{"compound": "Hf2ZrNbS8", "space_group": "P3m1", "system": "bromine-on-sulfur substitution (Br_S) (site 1 of 8), 1 out of 32", "method": "r²SCAN+D3(BJ)-ATM", "density of states within about 0.4 eV of the Fermi level [states/eV per atom]": 0.294}
{"compound": "NbAsSe5", "space_group": "P21/m", "method": "v2-sregTM", "density of states within about 0.4 eV of the Fermi level [states/eV per atom]": 0.299}
{"compound": "Zr2PtNi2", "space_group": "P4/mbm", "method": "LDA", "density of states within about 0.4 eV of the Fermi level [states/eV per atom]": 0.681}
{"compound": "Ta2WRu", "space_group": "Fm-3m", "method": "HSE06", "remark": "doubtful", "density of states within about 0.4 eV of the Fermi level [states/eV per atom]": 0.193}
{"compound": "Ba3ZrTa2O9", "space_group": "P4/mmm", "system": "N substituting for O (site 2 of 4), 1 in 18", "method": "MS-PBEl", "density of states within about 0.4 eV of the Fermi level [states/eV per atom]": 0.185}
{"compound": "TaW3S8", "space_group": "Imm2", "method": "BEEF-vdW", "density of states within about 0.4 eV of the Fermi level [states/eV per atom]": 0.243}
{"compound": "Mg2Pt9Ag", "space_group": "P4/mmm", "system": "copper-on-magnesium substitution (Cu_Mg), 1 out of 4", "method": "r2SCAN", "density of states within about 0.4 eV of the Fermi level [states/eV per atom]": 0.759}
{"compound": "Mo3VTe8", "space_group": "Pmm2", "system": "neutral vanadium self-interstitial, 24-site supercell", "method": "r2SCAN", "density of states within about 0.4 eV of the Fermi level [states/eV per atom]": 0.216, "spin polarisation near the Fermi level [%]": -21.00, "net spin moment of the cell [μB]": 0.984, "largest spin moment on one atom [μB]": 0.776}